Relaxed structures from a DFT study of interstitial H near the interface of orthorhombic Hf0.5Zr0.5O2(100) on amorphous Al2O3

They can include metastable forms and reference structures, such as a clean host or a free molecule. Learned potentials proposed many of the starting structures, and made any amorphous part.

A periodic cell (Al54HHf25O181Zr25, charge +1), relaxed in r2SCAN:
286
Lattice="11.3069 0 0 0.0483 11.343 0 0 0 24.4208" pbc="T T T"
O 7.044 3.802 0.009
O 8.034 8.544 0.04
O 6.198 1.482 0.133
O 1.374 3.441 0.139
O 5.889 7.387 0.115
O 3.425 8.217 0.102
O 4.478 10.764 0.123
O 4.663 4.486 0.193
O 8.92 2.11 0.433
O 10.204 10.142 0.398
O 10.94 6.42 0.477
O 1.84 10.994 0.517
Zr 4.162 6.455 1.005
Zr 1.897 1.697 1.133
Zr 8.805 4.243 1.084
Zr 6.382 11.086 1.085
Zr 11.079 8.302 1.228
Hf 1.045 5.085 1.402
Hf 5.546 3.01 1.488
Hf 3.236 9.748 1.483
Hf 9.907 0.627 1.556
Hf 7.559 7.333 1.581
O 3.781 1.821 1.806
O 8.194 10.922 1.938
O 10.597 3.987 2.004
O 5.962 6.061 2.108
O 1.513 8.608 2.059
O 0.437 1.149 2.506
O 7.326 3.404 2.546
O 2.804 5.666 2.494
O 9.462 7.96 2.488
O 5.069 10.237 2.521
O 6.061 1.215 2.726
O 8.393 5.707 2.695
O 3.875 8.009 2.704
O 1.607 3.441 2.752
O 10.569 10.318 2.884
O 0.357 6.408 3.042
O 7.063 8.588 3.093
O 9.387 1.755 3.211
O 4.877 3.917 3.212
O 2.64 10.93 3.152
Zr 4.324 0.662 3.772
Zr 11.13 2.906 3.773
Zr 6.59 5.139 3.83
Zr 2.112 7.437 3.772
Zr 8.841 9.699 3.767
Hf 7.569 1.859 4.106
Hf 3.061 4.114 4.099
Hf 9.875 6.39 4.077
Hf 5.297 8.679 4.126
Hf 0.809 10.914 4.124
O 3.141 2.045 4.611
O 9.978 4.351 4.623
O 5.425 6.616 4.634
O 0.932 8.862 4.641
O 7.704 11.137 4.625
O 0.13 1.3 5.138
O 2.402 5.844 5.11
O 9.202 8.114 5.112
O 6.93 3.557 5.176
O 4.671 10.415 5.155
O 8.09 5.858 5.336
O 5.795 1.322 5.382
O 1.301 3.575 5.39
O 3.555 8.143 5.369
O 10.351 10.38 5.441
O 8.833 2.035 5.832
O 4.33 4.3 5.827
O 11.122 6.569 5.79
O 6.611 8.858 5.797
O 2.077 11.098 5.851
Zr 1.94 1.816 6.424
Zr 8.74 4.11 6.415
Zr 4.229 6.372 6.407
Zr 11.011 8.639 6.422
Zr 6.502 10.922 6.421
Hf 9.98 0.631 6.745
Hf 0.962 5.156 6.729
Hf 7.77 7.435 6.72
Hf 5.487 2.896 6.758
Hf 3.256 9.713 6.767
O 6.086 6.252 7.221
O 3.782 1.725 7.293
O 10.581 3.987 7.284
O 1.544 8.586 7.291
O 8.316 10.828 7.31
O 0.459 1.121 7.749
O 2.739 5.673 7.703
O 7.266 3.422 7.765
O 9.532 7.956 7.772
O 5.057 10.21 7.816
O 6.145 1.169 8.049
O 8.458 5.687 7.975
O 3.912 7.965 7.999
O 10.653 10.215 8.038
O 1.612 3.407 8.055
O 0.381 6.298 8.445
O 7.167 8.514 8.446
O 9.402 1.771 8.489
O 4.898 3.992 8.489
O 2.691 10.811 8.511
Zr 6.636 5.17 9.024
Zr 2.136 7.391 9.023
Zr 4.396 0.589 9.076
Zr 11.111 2.874 9.07
Zr 8.847 9.72 9.106
Hf 0.827 10.829 9.316
Hf 7.612 1.862 9.44
Hf 3.103 4.012 9.381
Hf 9.895 6.399 9.365
Hf 5.396 8.592 9.421
O 5.379 6.546 9.818
O 3.191 1.976 9.938
O 0.942 8.816 9.915
O 10.058 4.371 9.988
O 7.715 11.185 9.976
O 2.452 5.738 10.249
O 0.197 1.202 10.321
O 7.008 3.597 10.37
O 9.318 8.12 10.425
O 8.07 5.9 10.547
O 4.751 10.341 10.523
O 10.315 10.444 10.639
O 5.742 1.354 10.746
O 1.311 3.49 10.737
O 3.538 8.072 10.67
O 6.808 8.908 11
O 8.891 2.025 11.175
O 4.367 4.238 11.227
O 11.136 6.605 11.185
O 2.116 10.925 11.201
Zr 1.883 1.562 11.559
Zr 8.629 4.177 11.68
Zr 4.121 6.284 11.65
Zr 11.079 8.763 11.665
Zr 6.53 10.875 11.741
Hf 0.818 5.06 11.921
Hf 7.902 7.435 11.975
Hf 3.409 9.552 12.127
Hf 10.011 0.618 12.19
Hf 5.354 2.761 12.235
O 5.928 6.851 12.338
O 10.463 4.117 12.665
O 2.38 5.933 12.749
O 8.463 10.677 12.708
O 3.447 1.98 12.767
O 1.529 8.541 12.796
O 0.39 1.635 12.957
O 7.109 3.414 12.993
O 8.336 5.728 13.11
O 9.702 8.087 13.143
O 11.135 10.364 13.12
O 5.218 9.829 13.184
O 6.176 0.951 13.264
O 3.842 7.723 13.446
O 7.401 8.287 13.83
O 9.412 1.968 13.927
O 1.389 3.874 13.902
Al 5.653 7.789 13.909
O 2.89 10.456 13.914
Al 10.967 2.973 13.959
O 4.45 3.815 14.138
Al 2.14 7.164 14.065
Al 8.698 9.521 14.097
Al 2.924 2.923 14.186
Al 1.221 9.922 14.2
Al 7.893 2.714 14.396
O 0.344 6.362 14.475
Al 7.711 5.743 14.767
O 5.958 6.09 14.789
Al 10.213 7.36 14.759
Al 6.423 0.367 14.904
Al 4.242 9.953 15.017
Al 4.529 5.165 15.24
O 1.603 8.426 15.295
O 7.819 10.592 15.275
O 8.114 4.14 15.421
Al 1 4.949 15.414
O 2.805 5.813 15.378
O 10.066 9.068 15.403
O 5.306 8.535 15.497
O 6.951 1.87 15.591
O 2.4 2.128 15.559
O 10.84 3.848 15.59
O 0.809 10.992 15.634
O 8.945 6.611 15.735
O 5.089 11.31 15.844
Al 1.713 0.911 16.493
O 3.266 9.92 16.539
Al 9.401 3.962 16.64
Al 11.045 9.981 16.583
O 4.503 4.894 17.001
Al 6.164 8.139 17
Al 2.232 8.629 16.954
Al 8.242 10.316 16.971
O 1.206 5.211 17.231
Al 7.302 2.012 17.299
O 9.068 2.319 17.281
O 7.892 8.639 17.33
O 6.681 6.453 17.401
O 9.848 10.925 17.437
Al 2.957 5.663 17.484
Al 4.366 10.954 17.525
O 0.519 1.434 17.712
Al 8.576 6.857 17.695
O 7.301 0.278 17.786
O 2.838 0.643 17.849
O 3.112 7.386 17.797
O 0.747 9.187 17.804
O 9.037 5.036 17.963
O 5.367 9.359 17.964
O 6.456 3.25 18.122
Al 5.955 4.939 18.05
Al 10.165 1.221 18.155
O 10.376 7.14 18.195
Al 0.234 5.836 18.587
O 5.064 0.154 19.084
Al 1.682 1.125 19.145
Al 0.04 8.329 19.249
O 3.142 5.36 19.311
O 1.214 6.997 19.5
Al 6.993 11.339 19.509
O 8.071 6.709 19.613
O 10.205 2.062 19.747
O 1.682 2.87 19.733
Al 5.016 9.206 19.655
O 10.857 4.723 19.773
O 5.956 5.038 19.83
Al 3.072 7.245 19.783
Al 9.029 5.078 19.906
O 3.228 9.217 19.891
O 0.555 11.222 19.924
O 4.99 7.476 20.007
O 9.802 8.911 20.044
O 8.779 0.092 20.073
Al 3.069 3.889 20.23
O 6.822 1.556 20.292
O 4.463 2.834 20.255
Al 6.324 3.32 20.324
O 8.165 3.623 20.329
Al 4.466 1.081 20.449
Al 0.073 3.178 20.381
O 2.771 0.59 20.503
O 6.453 9.945 20.475
Al 8.609 1.888 20.622
Al 10.307 10.57 20.642
Al 6.361 6.573 20.674
Al 2.031 10.298 20.701
O 0.773 8.995 20.921
Al 8.902 7.639 20.998
O 9.282 5.924 21.557
O 7.323 7.886 21.739
O 2.908 7.214 21.806
O 2.53 4.314 21.937
O 4.954 0.299 22.003
O 0.223 2.758 22.1
O 6.229 3.109 22.22
Al 6.193 10.299 22.175
Al 0.204 8.122 22.325
O 8.796 1.934 22.383
O 6.15 5.889 22.389
O 0.389 6.354 22.433
O 2.621 10.201 22.442
O 10.396 10.661 22.413
Al 2.066 5.908 22.639
O 9.753 8.161 22.611
O 5.087 8.972 22.661
Al 3.336 8.607 22.811
Al 1.791 2.996 22.898
Al 3.604 0.158 23.156
Al 10.047 5.882 23.212
Al 5.84 4.443 23.265
Al 7.194 7.103 23.318
O 7.478 10.693 23.296
O 2.748 1.647 23.42
Al 7.38 2.269 23.435
Al 10.21 2.414 23.383
H 5.412 8.456 23.474
Al 9.027 9.69 23.46
O 9.987 4.162 23.747
O 0.761 8.873 23.79
Al 0.366 10.697 23.802
O 11.202 1.136 24.263
O 8.376 6.067 24.313
O 2.361 5.865 24.37

A periodic cell (Al54HHf25O181Zr25, net moment 1 μB), relaxed in r2SCAN:
286
Lattice="11.3069 0 0 0.0483 11.343 0 0 0 24.4208" pbc="T T T"
O 6.131 1.653 0.029
O 7.11 3.971 0.012
O 7.753 8.536 0.019
O 3.599 8.186 0.116
O 4.424 10.801 0.121
O 1.381 3.408 0.167
O 4.687 4.504 0.195
O 8.643 6.076 0.177
H 7.058 9.24 0.446
O 10.085 10.078 0.36
O 8.976 2.158 0.502
O 11.134 6.46 0.505
O 1.78 10.978 0.541
Zr 4.133 6.401 1.05
Zr 6.306 11.202 1.036
Zr 1.895 1.644 1.145
Zr 8.862 4.202 1.148
Zr 11.085 8.327 1.229
Hf 5.521 3.067 1.446
Hf 1.068 5.069 1.417
Hf 9.848 0.596 1.544
Hf 7.549 7.107 1.545
Hf 3.234 9.736 1.477
O 3.775 1.825 1.798
O 8.153 10.944 1.981
O 10.646 4.049 2.078
O 1.536 8.584 2.067
O 5.915 6.076 2.211
O 9.434 7.888 2.429
O 0.387 1.134 2.5
O 2.791 5.638 2.523
O 5.015 10.249 2.547
O 7.291 3.396 2.551
O 3.867 7.987 2.727
O 6.029 1.249 2.758
O 1.622 3.39 2.785
O 8.348 5.641 2.814
O 10.559 10.247 2.854
O 0.371 6.389 3.111
O 7.06 8.511 3.067
O 2.604 10.955 3.134
O 9.379 1.761 3.221
O 4.851 3.916 3.234
Zr 8.769 9.651 3.684
Zr 4.319 0.646 3.768
Zr 11.135 2.887 3.785
Zr 2.105 7.426 3.79
Zr 6.553 5.101 3.897
Hf 7.552 1.832 4.087
Hf 3.051 4.087 4.12
Hf 9.875 6.363 4.083
Hf 5.306 8.669 4.098
Hf 0.777 10.897 4.106
O 3.141 2.03 4.648
O 0.929 8.854 4.648
O 7.69 11.102 4.632
O 9.984 4.328 4.668
O 5.424 6.616 4.684
O 0.13 1.279 5.146
O 2.402 5.825 5.138
O 9.197 8.09 5.093
O 6.93 3.513 5.2
O 4.663 10.394 5.164
O 5.785 1.296 5.401
O 1.29 3.555 5.418
O 8.078 5.822 5.392
O 3.543 8.13 5.38
O 10.347 10.37 5.438
O 8.828 2.009 5.846
O 4.349 4.294 5.844
O 11.111 6.558 5.82
O 6.611 8.843 5.8
O 2.066 11.078 5.849
Zr 1.932 1.788 6.425
Zr 8.742 4.078 6.427
Zr 4.218 6.367 6.415
Zr 10.994 8.631 6.405
Zr 6.496 10.899 6.41
Hf 9.971 0.607 6.737
Hf 0.954 5.143 6.736
Hf 7.76 7.417 6.714
Hf 5.484 2.87 6.763
Hf 3.247 9.697 6.755
O 3.774 1.708 7.311
O 10.576 3.976 7.313
O 6.074 6.249 7.252
O 1.528 8.568 7.296
O 8.31 10.811 7.321
O 2.729 5.651 7.724
O 0.444 1.102 7.761
O 7.254 3.404 7.784
O 9.517 7.943 7.772
O 5.044 10.191 7.824
O 8.447 5.667 8
O 3.896 7.95 8.008
O 10.644 10.193 8.042
O 6.14 1.147 8.055
O 1.603 3.383 8.067
O 9.392 1.76 8.501
O 4.889 3.972 8.503
O 0.37 6.281 8.465
O 7.156 8.502 8.458
O 2.677 10.798 8.514
Zr 6.618 5.159 9.027
Zr 2.117 7.381 9.021
Zr 4.383 0.577 9.065
Zr 11.1 2.859 9.073
Zr 8.836 9.707 9.095
Hf 0.814 10.818 9.312
Hf 7.597 1.856 9.434
Hf 3.089 4.005 9.377
Hf 9.878 6.39 9.361
Hf 5.379 8.579 9.414
O 5.36 6.535 9.832
O 3.181 1.965 9.947
O 0.927 8.806 9.922
O 10.052 4.364 10.005
O 7.708 11.175 9.98
O 0.179 1.185 10.335
O 2.432 5.726 10.259
O 6.994 3.585 10.382
O 9.301 8.109 10.429
O 4.737 10.328 10.531
O 8.053 5.89 10.559
O 10.298 10.433 10.643
O 5.729 1.346 10.727
O 1.298 3.474 10.739
O 3.517 8.062 10.676
O 6.79 8.896 11.01
O 8.88 2.02 11.182
O 4.351 4.231 11.23
O 11.117 6.604 11.196
O 2.102 10.909 11.205
Zr 1.877 1.55 11.554
Zr 8.621 4.169 11.674
Zr 4.102 6.275 11.651
Zr 11.064 8.756 11.662
Zr 6.519 10.866 11.717
Hf 0.802 5.055 11.907
Hf 7.885 7.425 11.974
Hf 3.394 9.542 12.125
Hf 10.009 0.616 12.183
Hf 5.341 2.747 12.218
O 5.911 6.846 12.346
O 10.453 4.118 12.671
O 2.353 5.932 12.749
O 8.446 10.681 12.716
O 3.432 1.97 12.771
O 1.51 8.539 12.801
O 0.388 1.634 12.961
O 7.093 3.405 12.99
O 8.328 5.721 13.117
O 9.683 8.089 13.148
O 11.115 10.36 13.128
O 6.123 0.927 13.226
O 5.208 9.799 13.202
O 3.819 7.712 13.449
O 7.392 8.268 13.842
O 9.418 1.974 13.924
O 1.371 3.873 13.916
Al 5.633 7.809 13.9
O 2.872 10.456 13.908
Al 10.964 2.977 13.962
O 4.418 3.82 14.122
Al 2.111 7.169 14.062
Al 8.684 9.515 14.092
Al 2.902 2.911 14.188
Al 1.203 9.926 14.203
Al 7.91 2.732 14.38
O 0.317 6.372 14.478
Al 7.688 5.751 14.762
O 5.936 6.093 14.796
Al 10.19 7.362 14.757
Al 6.409 0.337 14.854
Al 4.222 9.956 15.011
Al 4.48 5.185 15.197
O 1.583 8.433 15.299
O 7.793 10.563 15.277
O 8.089 4.149 15.432
Al 0.974 4.961 15.411
O 2.764 5.826 15.363
O 10.044 9.061 15.419
O 6.985 1.825 15.517
O 5.279 8.531 15.499
O 2.369 2.117 15.563
O 10.81 3.87 15.597
O 0.781 10.99 15.643
O 8.929 6.609 15.747
O 5.07 11.328 15.812
Al 1.671 0.914 16.508
O 3.248 9.937 16.53
Al 11.03 9.972 16.599
Al 9.374 3.992 16.663
O 4.454 4.88 16.946
Al 6.128 8.15 17.003
Al 2.224 8.64 16.956
Al 8.225 10.305 16.973
Al 7.326 1.984 17.21
O 1.178 5.22 17.23
O 9.078 2.33 17.272
O 7.867 8.631 17.34
O 6.654 6.458 17.422
Al 2.933 5.657 17.479
O 9.829 10.912 17.457
Al 4.347 11.003 17.497
O 0.484 1.414 17.743
Al 8.567 6.883 17.68
O 7.309 0.291 17.768
O 3.103 7.379 17.773
O 0.734 9.176 17.818
O 2.796 0.637 17.856
O 6.442 3.208 17.944
Al 5.948 4.856 17.898
O 5.356 9.423 17.929
O 8.984 5.075 17.993
Al 10.129 1.22 18.184
O 10.347 7.146 18.249
Al 0.226 5.845 18.6
O 5.059 0.29 19.011
Al 1.653 1.092 19.172
O 3.114 5.346 19.303
Al 0.058 8.336 19.301
Al 6.892 0.092 19.481
O 1.222 6.993 19.494
Al 4.996 9.233 19.613
O 1.664 2.844 19.746
O 5.853 4.955 19.656
O 7.997 6.801 19.707
O 10.176 2.088 19.767
O 10.847 4.722 19.772
Al 3.064 7.243 19.763
O 3.218 9.206 19.832
O 4.995 7.492 19.869
Al 9.037 5.12 19.954
O 0.534 11.191 19.963
O 8.738 0.15 20.062
O 9.839 8.908 20.11
Al 3.042 3.879 20.243
O 4.437 2.833 20.298
O 8.112 3.683 20.299
Al 6.314 6.468 20.318
O 6.782 1.622 20.37
Al 0.065 3.183 20.406
Al 6.26 3.378 20.42
O 6.396 10.02 20.381
O 2.765 0.55 20.514
Al 4.449 1.082 20.451
Al 8.578 1.955 20.64
Al 10.25 10.598 20.636
Al 2.058 10.246 20.744
O 0.833 8.94 20.967
Al 8.938 7.687 21.125
O 9.309 5.969 21.57
O 3.042 7.176 21.812
O 2.511 4.285 21.939
O 4.997 0.308 21.985
O 7.747 8.674 21.989
O 0.192 2.744 22.114
O 6.388 6.236 22.057
Al 6.316 10.312 22.135
O 6.191 3.543 22.237
O 8.703 2.063 22.408
O 0.476 6.328 22.435
Al 0.309 8.091 22.402
O 2.785 10.101 22.416
O 10.312 10.588 22.39
Al 2.14 5.892 22.646
O 5.311 8.892 22.589
O 9.896 7.994 22.84
Al 3.598 8.561 22.814
Al 1.764 2.977 22.916
Al 6.605 7.737 23.04
Al 3.628 0.153 23.112
Al 7.221 2.513 23.335
Al 10.068 5.975 23.292
Al 8.919 9.616 23.32
O 2.698 1.596 23.39
Al 10.161 2.447 23.419
Al 6.032 4.978 23.386
O 7.456 10.815 23.399
O 10.044 4.201 23.777
O 0.82 8.931 23.826
Al 0.266 10.681 23.824
O 11.136 1.095 24.227
O 5.953 6.722 24.343
O 2.418 5.838 24.377

A periodic cell (Al54HHf25O181Zr25, net moment 1 μB), relaxed in r2SCAN:
286
Lattice="11.3069 0 0 0.0483 11.343 0 0 0 24.4208" pbc="T T T"
O 6.242 1.49 0.074
O 1.361 3.438 0.131
O 8.475 6.284 0.062
O 3.742 8.229 0.088
H 4.691 8.488 0.116
O 4.457 10.733 0.113
O 4.604 4.284 0.278
O 6.743 8.673 0.323
O 10.083 10.065 0.314
O 9.018 2.218 0.526
O 11.037 6.466 0.499
O 1.792 10.999 0.562
Zr 6.438 10.938 0.936
Zr 8.802 4.31 1.112
Zr 4.149 6.149 1.095
Zr 1.893 1.701 1.152
Zr 11.106 8.34 1.229
Hf 0.999 5.081 1.42
Hf 9.87 0.625 1.541
Hf 5.56 2.92 1.465
Hf 7.603 7.346 1.587
Hf 3.204 9.804 1.566
O 3.774 1.756 1.821
O 8.186 10.899 1.944
O 10.597 4.044 2.047
O 1.575 8.572 2.021
O 6.012 6.202 2.086
O 9.435 7.977 2.405
O 0.408 1.139 2.494
O 7.315 3.414 2.533
O 2.716 5.611 2.543
O 5.073 10.205 2.514
O 6.075 1.197 2.723
O 1.602 3.383 2.748
O 3.857 7.988 2.729
O 8.388 5.691 2.775
O 10.603 10.262 2.821
O 4.856 3.997 3.142
O 0.337 6.44 3.06
O 9.385 1.723 3.22
O 7.116 8.569 3.203
O 2.63 10.926 3.172
Zr 4.371 0.64 3.773
Zr 11.127 2.886 3.784
Zr 6.594 5.128 3.833
Zr 2.118 7.425 3.798
Zr 8.84 9.695 3.767
Hf 7.556 1.841 4.096
Hf 3.057 4.076 4.117
Hf 9.88 6.361 4.104
Hf 5.308 8.655 4.114
Hf 0.781 10.906 4.128
O 3.16 2.026 4.608
O 9.988 4.338 4.648
O 5.412 6.587 4.629
O 0.929 8.857 4.625
O 7.705 11.127 4.63
O 0.129 1.288 5.143
O 2.403 5.821 5.125
O 9.22 8.098 5.1
O 6.923 3.548 5.164
O 4.671 10.393 5.157
O 5.791 1.312 5.365
O 1.296 3.555 5.386
O 8.084 5.84 5.366
O 3.554 8.121 5.384
O 10.347 10.379 5.408
O 8.831 2.023 5.833
O 4.336 4.276 5.815
O 11.13 6.553 5.807
O 6.594 8.829 5.832
O 2.066 11.071 5.849
Zr 1.942 1.788 6.425
Zr 8.734 4.088 6.427
Zr 4.222 6.354 6.41
Zr 11.004 8.629 6.417
Zr 6.494 10.902 6.426
Hf 0.962 5.133 6.739
Hf 7.754 7.419 6.727
Hf 9.966 0.615 6.752
Hf 5.479 2.869 6.76
Hf 3.251 9.691 6.771
O 6.079 6.233 7.227
O 3.787 1.699 7.286
O 10.581 3.977 7.291
O 1.543 8.545 7.277
O 8.331 10.799 7.3
O 2.739 5.642 7.714
O 0.453 1.099 7.758
O 7.254 3.403 7.766
O 9.529 7.933 7.77
O 5.059 10.172 7.837
O 6.166 1.139 8.024
O 8.453 5.662 7.992
O 3.903 7.941 8.009
O 10.671 10.182 8.016
O 1.612 3.382 8.05
O 9.391 1.771 8.483
O 4.889 3.978 8.483
O 0.375 6.273 8.455
O 7.159 8.484 8.466
O 2.673 10.787 8.504
Zr 6.621 5.16 9.021
Zr 2.122 7.373 9.018
Zr 4.398 0.561 9.063
Zr 11.104 2.86 9.063
Zr 8.84 9.704 9.088
Hf 0.817 10.82 9.312
Hf 7.596 1.854 9.426
Hf 3.096 3.991 9.377
Hf 9.883 6.391 9.364
Hf 5.38 8.578 9.423
O 5.36 6.528 9.827
O 3.166 1.947 9.93
O 0.927 8.8 9.909
O 10.057 4.365 9.999
O 7.705 11.175 9.962
O 0.164 1.189 10.337
O 2.437 5.719 10.254
O 7.006 3.592 10.365
O 9.307 8.107 10.439
O 8.059 5.893 10.557
O 4.721 10.325 10.558
O 10.307 10.433 10.64
O 5.735 1.367 10.718
O 1.302 3.475 10.73
O 3.519 8.055 10.68
O 6.791 8.898 11.012
O 8.877 2.024 11.176
O 4.353 4.225 11.217
O 11.13 6.605 11.186
O 2.087 10.899 11.213
Zr 1.875 1.546 11.544
Zr 4.105 6.268 11.649
Zr 8.623 4.165 11.667
Zr 11.069 8.758 11.654
Zr 6.523 10.871 11.702
Hf 0.807 5.053 11.894
Hf 7.891 7.427 11.971
Hf 3.402 9.543 12.124
Hf 10.014 0.616 12.167
Hf 5.34 2.739 12.214
O 5.912 6.853 12.342
O 10.459 4.125 12.664
O 8.452 10.68 12.711
O 3.432 1.971 12.764
O 2.354 5.921 12.753
O 1.511 8.537 12.803
O 0.377 1.636 12.96
O 7.088 3.414 12.985
O 8.336 5.723 13.115
O 11.113 10.359 13.133
O 6.119 0.938 13.23
O 9.691 8.092 13.151
O 5.213 9.79 13.234
O 3.818 7.705 13.449
O 9.405 1.99 13.927
O 1.369 3.864 13.934
Al 5.634 7.825 13.89
O 7.402 8.261 13.853
O 2.875 10.458 13.912
Al 10.954 2.979 13.955
O 4.413 3.832 14.109
Al 2.109 7.171 14.053
Al 8.691 9.519 14.082
Al 2.906 2.909 14.18
Al 1.206 9.928 14.193
Al 7.891 2.737 14.38
O 0.32 6.375 14.481
Al 6.409 0.335 14.849
Al 7.685 5.763 14.752
O 5.937 6.101 14.793
Al 10.191 7.364 14.755
Al 4.23 9.952 15.006
Al 4.484 5.191 15.184
O 1.578 8.434 15.298
O 7.805 10.572 15.274
O 8.055 4.157 15.44
Al 0.966 4.961 15.406
O 2.767 5.828 15.378
O 10.039 9.062 15.432
O 6.975 1.825 15.531
O 5.271 8.52 15.503
O 2.423 2.099 15.562
O 10.793 3.884 15.593
O 0.794 10.988 15.648
O 8.938 6.597 15.753
O 5.09 11.308 15.832
Al 1.721 0.895 16.498
O 3.245 9.936 16.534
Al 9.357 4.017 16.648
Al 11.039 9.973 16.595
O 4.467 4.869 16.936
Al 2.219 8.635 16.948
Al 6.136 8.138 16.989
Al 8.242 10.306 16.962
Al 7.331 1.975 17.221
O 1.175 5.213 17.227
O 9.08 2.347 17.259
O 7.873 8.633 17.332
Al 2.936 5.649 17.448
O 6.659 6.451 17.419
O 9.846 10.93 17.461
Al 4.37 10.966 17.506
O 0.531 1.434 17.724
Al 8.564 6.887 17.679
O 7.325 0.281 17.787
O 3.088 7.373 17.775
O 0.729 9.167 17.823
O 2.841 0.639 17.865
Al 5.957 4.845 17.887
O 5.353 9.382 17.932
O 6.448 3.184 18
O 8.96 5.074 18.002
Al 10.171 1.256 18.128
O 10.342 7.134 18.26
Al 0.232 5.835 18.6
O 5.075 0.177 19.07
Al 1.692 1.107 19.162
O 3.11 5.332 19.284
Al 0.041 8.321 19.3
Al 6.935 0.043 19.502
O 1.214 6.987 19.503
O 5.852 4.947 19.648
Al 5.018 9.227 19.625
O 7.989 6.838 19.691
Al 3.062 7.227 19.733
O 10.18 2.059 19.75
O 1.665 2.841 19.763
O 10.842 4.704 19.758
Al 9.037 5.127 19.947
O 4.983 7.473 19.873
O 3.234 9.197 19.866
O 0.57 11.202 19.932
O 8.739 0.124 20.13
O 9.822 8.917 20.129
Al 3.057 3.87 20.23
O 4.442 2.804 20.258
O 8.127 3.676 20.318
Al 6.32 6.46 20.303
O 6.791 1.595 20.355
Al 0.056 3.171 20.4
Al 6.27 3.349 20.355
O 6.494 9.927 20.376
O 2.788 0.56 20.524
Al 4.485 1.055 20.468
Al 8.586 1.937 20.648
Al 10.295 10.612 20.601
Al 2.061 10.264 20.722
O 0.826 8.961 20.95
Al 8.888 7.701 21.131
O 9.347 6.014 21.531
O 2.981 7.155 21.786
O 2.535 4.276 21.942
O 5.043 0.241 21.99
O 6.567 6.19 22.004
O 0.178 2.771 22.122
Al 6.367 10.204 22.126
O 6.145 3.446 22.207
O 7.748 8.649 22.187
O 8.709 2.047 22.423
O 0.461 6.333 22.448
Al 0.335 8.094 22.386
O 2.757 10.121 22.418
O 10.391 10.641 22.358
O 5.255 8.83 22.464
Al 2.117 5.871 22.652
Al 3.546 8.556 22.69
O 9.922 8.05 22.832
Al 1.774 2.961 22.898
Al 3.661 0.136 23.123
Al 6.495 7.655 23.119
Al 9.035 9.705 23.214
Al 7.212 2.455 23.333
Al 5.968 4.889 23.294
Al 10.023 6.043 23.263
O 2.725 1.59 23.392
Al 10.153 2.497 23.443
O 7.524 10.774 23.398
O 9.959 4.277 23.754
O 0.866 8.929 23.817
Al 0.322 10.699 23.824
O 5.481 6.478 24.005
O 11.146 1.107 24.228
O 7.07 3.933 24.397
O 2.387 5.894 24.389
